Crystal, Space group, Case, Theory, Remark, Result, experimental value
Sc6SbS4, "Cmcm, #63", -, DFT-r2SCAN, -, volume 19 Å3/atom, -
Cs2WO4(20-1) surface, "C2/m, #12", -, DFT-r2SCAN, -, surface energy γ 0.2 J m⁻², -
LiAg2O3, "Pmmn, #59", spin-orbit: if heavy, DFT-r2SCAN, -, "electrical resistivity of a square nanowire 8 nm wide at 300 K (r2SCAN, with any SOC correction) 13.7 μΩ·cm", -
MoBO3, "P63/m, #176", -, DFT-HSE06, -, formation energy -2.0 eV per atom, -
CdAsP, "P41212, #92", temperature: 300, DFT-r2SCAN, -, "τ_4ph⁻¹/τ_tot⁻¹ for heat-carrying modes (r2SCAN-BTE, T = 300 K) 8.8 %; phonon MFP at 50% of cumulative κL at 300 K from the Boltzmann transport equation with r2SCAN 208.9 nm", -
Hg2WO5, "P1, #1", -, DFT-r2SCAN, -, rigidity modulus 19 GPa; modulus of elasticity in tension 45 GPa, -
Y4SbTe3, "Pm-3m, #221", -, r2SCAN+rVV10, -, crystal density 6.14 g/cm3; energy above the lowest-energy combination of other phases 14 meV/atom; crystal binding energy relative to isolated atoms 4.98 eV per atom; D(EF) 0.48 per eV per atom, -
LiZn3, "R32, #155", -, DFT-r2SCAN, -, magnetic moment 0.0 μB per atom, -
Cu2Be13Te14, Pm, temperature: 300, DFT-HSE06, -, "lattice part of the thermal conductivity parallel to c at 300 K (Boltzmann transport theory, HSE06 hybrid DFT) 2.06 W/(m K)", -
Cs4MgBi2, "R-3m, #166", -, DFT-r2SCAN, -, bulk modulus B0 9 GPa, -
Ti2TaO2N3, "Cmcm, #63", -, DFT-r2SCAN, -, volume 12 Å3/atom, -
Be8BC3, "Pm-3m, #221", spin-orbit: if heavy, DFT-r2SCAN, -, "electrical resistivity of a square nanowire 8 nm wide at 300 K (r2SCAN, with any SOC correction) 25.0 μΩ·cm", -
SbCl3, R-3c, -, "Meep, on r2SCAN with the gap of HSE06", -, extinction ratio of the wire grid at 248 nm 26.5 dB; wire-grid polarizer transmittance at 248 nm 48 %, -
CsPt9AgGeAs2, Amm2, -, DFT-r2SCAN, -, bulk modulus B0 92 GPa, -
BiO2, "C2/c, #15", -, DFT-HSE06, -, theoretical minimum direct band gap 2.42 eV, "optical gap 2.0 eV (monoclinic, powder, UV-Vis diffuse reflectance)"
BaRu2O4(101) surface, "Pmmn, #59", -, DFT-r2SCAN, may be polar, surface energy γ 1.0 J m⁻², -